Compound; Symmetry; Method; Result
Li4RbCsI6; C2/m, No. 12; PBEsol; "lowest optical-branch frequency at the BZ center (negative for an imaginary mode) 22.45 cm^-1; mean electronic dielectric constant ε∞ 3.517; orientationally averaged refractive index in the long-wavelength limit 1.875"
Ru5Mo3; P-6m2, No. 187; PBEsol; "stiffness matrix element C33 582.9 GPa; stiffness matrix element C44 139.9 GPa; Hill-averaged Poisson ratio 0.299; polycrystalline longitudinal sound velocity 6.564 km s⁻¹; polycrystalline shear wave velocity 3.513 km s⁻¹; Debye temperature ΘD from the average sound velocity 484.0 K"
Y2N; R-3m, No. 166; PET-OMat-S (machine-learned potential); lowest optical-branch frequency at the BZ center (negative for an imaginary mode) 130.0 cm^-1
Zr2AuAg; P4mm; r²SCAN; "density of states within about 0.2 eV of the Fermi energy 0.521 states/eV per atom; mean Fermi velocity ⟨vF⟩ 4.941 10⁵ m/s; polarization-averaged intraband plasma energy 4.348 eV; bare in-plane plasma frequency ωp,ab 4.499 eV; Drude plasma frequency for light polarized along c 4.030 eV; ρ0λ averaged over transport directions 14.00 10⁻¹⁶ Ω m²"